{"formula": "MgGeSbAs", "sg": "I212121", "xc": "mTASK", "computed band gap [eV]": 1.54}